Computed values

orthorhombic barium titanate, H in an interstitial position by DD-RSH-CAM (remark: further charges may be stable; By its imaginary polar vibration the perfect crystal would distort at 0 K, and these numbers are for the undistorted form) => transition level below conduction band (+1/0) 1.28 eV
Sr5Ge2N6 [C2/c], Ge self-interstitial by HSE => transition level below conduction band (0/-1) 0.50 eV
2H-barium nickelate, Ba-on-Ni antisite by r2SCAN with HSE06 band edges => transition level below conduction band (-1/-2) 0.65 eV
CaBi2O4 [C2/m], Cl atom occupying an O lattice site, Wyckoff site 4i, x = 0.37, y = 0, z = 0.04 by r2SCAN with HSE06 band edges (remark: further charges may be stable) => transition level below conduction band (+1/0) 0.26 eV
Li4TaNb3O12 [R3], F atom occupying an O lattice site, crystallographic site 9b, atomic coordinates (0.01, 0.38, 0.47) by r2SCAN with HSE06 band edges (remark: further charges may be stable) => transition level below conduction band (+1/0) 0.66 eV
aluminum tetraoxycarbide [Cmc2_1], vanadium atom occupying an Al lattice site, at (0, 0.4, 0.08), Wyckoff 4a by r2SCAN with HSE06 band edges => transition level below conduction band (0/-1) 0.09 eV
HfTiO4 [P-1], O vacancy, site 2i at 0.29 0.04 0.38 by DD-RSH-CAM (remark: further charges may be stable) => transition level below conduction band (+1/0) 1.58 eV
BaSi2O5 [C2/c], As on Si's site, site 8f at 0.07 0.11 0.77 by r2SCAN with HSE06 band edges (remark: further charges may be stable) => transition level below conduction band (-1/-3) 0.43 eV
MgSiAsP [I2_12_12_1], Si vacancy by HSE (remark: further charges may be stable) => transition level below conduction band (0/-2) 0.08 eV
Ba2TiS4 [Pnma], H in an interstitial position by DD-RSH-CAM => transition level below conduction band (0/-1) 1.13 eV
K3P6N11 [P4_132], Cu in an interstitial position by DD-RSH-CAM => transition level below conduction band (+1/-1) 1.94 eV
Ba8In8O19 [Cm], Cl atom occupying an O lattice site, crystallographic site 4b, atomic coordinates (0.28, 0.39, 0.22) by r2SCAN with HSE06 band edges (remark: further charges may be stable) => transition level below conduction band (+1/-1) 0.26 eV
Na3AgO2 [Ibam], Ho atom occupying a Na lattice site, at (0, 0, 0.25), Wyckoff 4a by r2SCAN with HSE06 band edges (remark: further charges may be stable; 4f levels left out) => transition level below conduction band (+1/0) 0.16 eV
B1 magnesium oxide, B atom occupying a Mg lattice site by r2SCAN with HSE06 band edges => transition level below conduction band (0/-1) 0.24 eV
orthorhombic calcium titanate, Ti self-interstitial by r2SCAN with HSE06 band edges (remark: further charges may be stable; By its imaginary polar vibration the perfect crystal would distort at 0 K, and these numbers are for the undistorted form) => transition level below conduction band (+4/+3) 0.35 eV
lithium cyanamide [I4/mmm], vanadium atom occupying a Li lattice site by DD-RSH-CAM => transition level below conduction band (+1/0) 1.74 eV
strontium titanate [Imma], Ti self-interstitial by r2SCAN with HSE06 band edges (remark: further charges may be stable; By its imaginary polar vibration the perfect crystal would distort at 0 K, and these numbers are for the undistorted form) => transition level below conduction band (+4/+3) 0.66 eV
Zr(PO4)F [C2/c], interstitial Zr by HSE (remark: further charges may be stable) => transition level below conduction band (+1/0) 0.61 eV
anatase TiO2 [I41/amd], interstitial Mg by DD-RSH-CAM (remark: further charges may be stable; this method failed its lab check on such levels) => transition level below conduction band (+2/+1) 0.42 eV
Y2ScN3 [P-3m1], Mn on Sc's site by r2SCAN with HSE06 band edges (remark: further charges may be stable) => transition level below conduction band (+1/0) 0.11 eV
Ti2SnO6 [P-31m], Ti self-interstitial by DD-RSH-CAM => transition level below conduction band (+4/+3) 0.48 eV
dolomite-type barium titanium borate [R-3], O vacancy by DD-RSH-CAM (remark: further charges may be stable; The perfect crystal gains by a distortion that a defect or a carrier set off in another calculation, so it is probably unstable at 0 K, and these numbers are for the undistorted form) => transition level below conduction band (+2/+1) 2.13 eV
MgCd3O4 [P-43m], O vacancy by r2SCAN with HSE06 band edges (remark: further charges may be stable) => transition level below conduction band (+2/0) 0.46 eV
ZnInGaO4 [R3m], Nb on Zn's site by r2SCAN with HSE06 band edges (remark: further charges may be stable) => transition level below conduction band (+3/+2) 0.43 eV
Ca2MgWO6 [P21/c], O vacancy, site 4e at 0.26 0.72 0.45 by DD-RSH-CAM (remark: further charges may be stable) => transition level below conduction band (+1/0) 1.31 eV
BaWO4 [P21/c], F on O's site, site 4e at 0.14 0.75 0.71 by r2SCAN with HSE06 band edges (remark: further charges may be stable) => transition level below conduction band (+1/0) 1.19 eV
lithium calcium germanate [I-42m], Ni atom occupying a Li lattice site by r2SCAN with HSE06 band edges => transition level below conduction band (-2/-3) 0.10 eV
HZO [Cmmm], Fe atom occupying a Hf lattice site by r2SCAN with HSE06 band edges => transition level below conduction band (-2/-3) 0.11 eV
MgCd2ZnO4 [Imma], O vacancy, Wyckoff site 8i, x = 0.23, y = 0.25, z = 0.49 by r2SCAN with HSE06 band edges (remark: further charges may be stable) => transition level below conduction band (+2/+1) 0.12 eV, transition level below conduction band (+1/0) 0.03 eV
monoclinic lanthanum tantalate [P2_1/c], Zr atom occupying a La lattice site by r2SCAN with HSE06 band edges (remark: further charges may be stable) => transition level below conduction band (+1/0) 0.43 eV
Rb4ThMo4O16 [C2/c], O vacancy, Wyckoff position 8f (0.18, 0.29, 0.08) by HSE (remark: further charges may be stable) => transition level below conduction band (+1/0) 1.22 eV
CaTi2O5 [Pbam], Ti-on-Ca antisite by r2SCAN with HSE06 band edges (remark: further charges may be stable) => transition level below conduction band (+2/+1) 0.74 eV